Simulation summary

ωB97M-V/C-PCM//B3LYP-D4 predicts that the aqueous cleavage of the Si-N bond of Si(NH2)3-NH2 (a cluster model of silicon nitride) by HF (6 further explicit waters, etchant at 1 mol/L, associative path) (remark: this method missed its lab check; ωB97M-V's Si-N barriers are far below those from measured etch rates) has a ΔG‡ at 25 °C (maximum rise in G from the reactants or any prior minimum) of 33.2 kJ mol⁻¹ and a log10 k (Eyring, per bond, k in s⁻¹, 25 °C, 1 M etchant) of 7.0.
transition-state theory with Eckart tunneling on PW6B95-D3(BJ)//ωB97X-D3(BJ) gives the reaction AlH(CH3)2 + CH3CH(CH3)OH → AlH(CH3CH(CH3)O)(CH3) + CH4 in the gas phase (remark: the same calculation in ωB97M-V missed its lab check on rates; overstated, as the saddle lies below the reactants) a common logarithm of the high-pressure limiting rate coefficient in cm³ molecule⁻¹ s⁻¹ at 100 °C of -12.7, a common logarithm of the high-pressure limiting rate coefficient in cm³ molecule⁻¹ s⁻¹ at 200 °C of -13.3, a common logarithm of the high-pressure limiting rate coefficient in cm³ molecule⁻¹ s⁻¹ at 300 °C of -13.6 and a common logarithm of the high-pressure limiting rate coefficient in cm³ molecule⁻¹ s⁻¹ at 400 °C of -13.8.
RPBE//rev-vdW-DF2 gives splitting of Al(CH3)2F* into co-products Al(CH3)F* and CH3* on the (211) face of rhodium (remark: this method puts whole depositions too far uphill) a ΔE of reaction with adsorbates at infinite separation of -0.13 eV.
DD-PBE0 on HSE06 geometries gives a defect pair of a Bi substitutional and a S substitutional (BiSi–SSi) in silicon-I (charge 0, spin 1/2, about Cs symmetry, nucleus: Si with 4 Si at 2.34 to 2.36 Å, 5.82 Å from the atom with the most spin, mean of 2 alike) (remark: probably depends on the cell's size) an integrated spin magnetization in the atom's Voronoi volume of 0.005 electrons.
rev-vdW-DF2 gives cyclo[CH(SiI2)CHCHCHCH]* → cyclo[CH(SiI)CHCHCHCH]* + I* over Si-terminated HfSi(210) in the b < c < a axis setting (remark: this method missed its lab check) a forward barrier Ea,fwd, referenced to the adsorbed reactant of 0.02 eV.
ωB97M-V//r2SCAN+rVV10 with a CCSD(T) cluster correction gives the reaction BH2* → BH* + H* (decomposition of an adsorbed fragment; the group's H moves to a surface C atom that is bonded to its site) at the two atoms of one dimer (C-BH2 and bare C) on otherwise H-passivated diamond(001)-2×1 (in-plane supercell area 1.01 nm²) (remark: not checked against measurements; other bonds change too; the surface rearranged as it relaxed) an energy of reaction of 0.12 eV.
PBEsol on r2SCAN geometries gives interstitial Pd in RhSi (Pnma) (remark: not checked against measurements; it pushes an atom of Rh off its site) a solution energy of Pd relative to bulk Pd of 2.87 eV.
HSE06 gives a vacancy of O next to a vacancy of Si in ZrSiO4 (I41/amd) (charge -1, spin 1/2, about C1 symmetry, nucleus: O with 2 Zr at 1.92 to 2.00 Å, 2.6 Å from the atom with the most spin) (remark: this charge is never the stable one) a principal component of A(¹⁷O) with the smallest absolute value of -5.34 MHz, a principal component of A(¹⁷O) with the second-largest magnitude of -5.77 MHz, a ¹⁷O A-tensor eigenvalue of largest magnitude of -16.6 MHz and a core spin-polarisation contribution to A_iso(¹⁷O) of 2.64 MHz.
r²SCAN predicts that an O atom (bonded to 3 In and 1 Ga; 2.76 Å from the defect) at an O vacancy (charge 0; the missing O was bonded to 1 In and 2 Ga; nearest metals Ga at 1.7 Å, Ga at 2.0 Å, In at 2.4 Å, In at 2.9 Å and Ga at 3.7 Å) in amorphous In-Ga mixed oxide with a molar In-to-Ga ratio of 2:1 (remark: not checked against measurements; a learned potential made the glass; it may ionize in a larger cell; with the core hole its sign may differ) has an initial-state ΔBE(O 1s) vs. the O mean in the defect-free film of 0.94 eV and an initial-state O 1s core-level binding energy shift relative to the same atom in the defect-free structure of 0.36 eV.
HSE06 predicts that Pt at the Al position (PtAl) in alpha-alumina (charge -1, spin 1, about C3 symmetry, nucleus: O with 4 Al at 1.81 to 2.01 Å, 4.23 Å from the atom with the most spin, mean of 3 alike) (remark: the sign means little, as η is near 1) has a ¹⁷O quadrupole coupling constant of 2.17 MHz and a η_EFG of 0.97.
r2SCAN ΔSCF predicts that a Zn atom (neighbours O at 1.90, 1.92, 2.00 and 2.13 Å; nearest metal Zn at 2.78 Å; 2.34 Å from the defect) at an O vacancy (charge +2; the missing O was bonded to 1 Ga and 2 Zn; nearest metals Zn at 2.3 Å, Zn at 2.4 Å, Ga at 2.5 Å, Zn at 2.9 Å and Ga at 3.0 Å) in amorphous In-Ga-Zn oxide (In:Ga:Zn = 1:3:6) (remark: not checked against measurements; a learned potential made the glass; without the cell's charged background, about 0.2 eV higher per unit of positive charge) has a Zn 2p core-level binding energy shift relative to the Zn average in the defect-free film of 0.72 eV.
RPBE gives O diffusion along the coherent interface of W(001) with TiN(001) (near-coincidence 1:1 cell, rotated through 0°, TiN layer under 5.9% and 5.9% in-plane strain) (remark: the same calculation in r2SCAN missed its lab check; an idealized interface) a segregation energy referenced to the solute's lowest-energy site in bulk W (negative values favor segregation) of -1.46 eV.
RPBE//rev-vdW-DF2 gives the reaction cyclo[CCCH2CH2CCHCH2CH]* → cyclo[CCCH2CH2CCCH2CH]* + H* on Ir(100) a forward barrier Ea,fwd, referenced to the adsorbed reactant of 0.23 eV.
rev-vdW-DF2 gives the surface reaction CHNH2* → CNH2* + H* on aluminum-terminated D023-ZrAl3(110) (remark: this method missed its lab check) a forward barrier Ea,fwd, referenced to the adsorbed reactant of 0.87 eV.
rev-vdW-DF2 gives an ordered monolayer of the phosphonic acid C11H26NO3P (R-PO(OH)2 → RPO3H* + H*, R = 11-aminoundecyl, H* on a surface anion) on bare m-WO3(001) surface (remark: this kind of calculation missed its lab check; at one density or more, protons moved, so the layer isn't quite the equation's product) a grafting density that minimizes the energy per molecule (candidates 1.84 and 3.69) of 1.84 molecules/nm².
r²SCAN predicts that C bound to the N vacancy in TiN (titanium nitride) (No. 225) (nearest neighbors of C: 6 Ti) has a nearest C–Ti separation of 2.10 angstrom and an off-centre distance of carbon from the closest ideal nitrogen site (vacated) of 0.00 angstrom.
r2SCAN+rVV10//rev-vdW-DF2 gives solid Cu(C10H12NO)2 (C10H12NO has SMILES CC(C)N=c1cccccc1[O-]) (molecular solid, SG P41212, 4 f.u./primitive cell) (remark: the same calculation in rev-vdW-DF2 missed its lab check on differences between like compounds; melting and decomposition are ignored) a base-10 logarithm of the vapor pressure in Pa at 25 °C of -9.3, a base-10 logarithm of the vapor pressure in Pa at 150 °C of -1.2, a base-10 logarithm of the vapor pressure in Pa at 200 °C of 0.8, a base-10 logarithm of the vapor pressure in Pa at 250 °C of 2.4 and a T_sub(P_vap = 1 Torr) of 513 K.
r2SCAN+rVV10//rev-vdW-DF2 gives SiI2OH* dissociating to SiI2* + OH* on Mo/Si-terminated tetragonal MoSi2 (110) (remark: the same calculation in rev-vdW-DF2 missed its lab check) a forward barrier Ea,fwd, referenced to the adsorbed reactant of 1.06 eV.
r²SCAN predicts that one impact of a neutral 25 eV Ar atom on β-Si3N4 (0001) with 6.0 NH2 and 6.0 NH per square nanometre, in which 6.0 NH2 per square nanometre have been exchanged for Cl (straight down the normal, aimed 0.08 Å off the H atom sitting 0.7 Å above the top and 0.49 Å off the N atom sitting 0.1 Å below the top, slab at 0 K, at the point of strongest force on the projectile) (remark: not checked against measurements; one trajectory, not a mean) has a potential energy V (zero for the slab at rest with the projectile far away) of 11.78 eV.
r2SCAN+rVV10 gives initially clean W(110) after adsorption of 4.7 Br atoms per nm² (0.85 nm² slab cell) a broken back-bond count per simulation cell of 0.
r²SCAN gives an extra Ir atom in amorphous SiOₓ with x = 1.5 (charge -1, mean over cells' lowest sites) (remark: this method missed its lab check; the glass is a bond-switching model) a nearest-neighbor distance of Ir of 2.23 angstrom.
LAK on r2SCAN geometries gives an O atom (bonded to 4 Zn; 3.52 Å from the defect) at interstitial H (charge -1; as H on metal; nearest metals Zn at 1.6 Å, Zn at 1.8 Å, Zn at 3.0 Å, Zn at 3.0 Å and Zn at 3.2 Å) in amorphous Ga-Zn mixed oxide with a molar Ga-to-Zn ratio of 1:5 (remark: such values missed their lab check; a learned potential made the glass; usually not the lowest form at this charge) a ¹⁷O quadrupolar coupling constant C_Q of 2.86 MHz.
rev-vdW-DF2 gives an ordered monolayer of the carboxylic acid C3H6O2 (R-COOH → RCOO* + ½ H2, R = ethyl) on pristine Ag(111) (coverage 5.56 molecules nm⁻², 2 per surface cell) an avg. no. of bonds to substrate of 2.5 per molecule and a mean O_ads–Ag_surf bond length of 2.30 angstrom.
r2SCAN ΔSCF on r2SCAN+rVV10 geometries gives a surface Si atom (bonded to 2 Si and 4 Ti, and to P of the adsorbate; 0.1 Å below the adsorbate-free surface's top heavy atom; one of 2 alike) beside reacted PCl3 (split into P (on Si and Ti) and 3 × Cl (on Ti)) on clean C54-TiSi2(001) (0.64 nm⁻² coverage) (remark: its lab check passed, but had no case like this; the thin slab distorts; the surface is metastable, as it has a lower form; other products may be lower) a Si 2p3/2 BE (vs. EF, one-point calibration to experiment) of 99.35 eV, an EB(Si 2p3/2) − EB(substrate Si 2p3/2) of 0.37 eV, an initial-state Si 2p3/2 chemical shift referenced to the substrate signal of 0.36 eV and a final-state term of ΔEB(Si 2p3/2) relative to the substrate peak of 0.01 eV.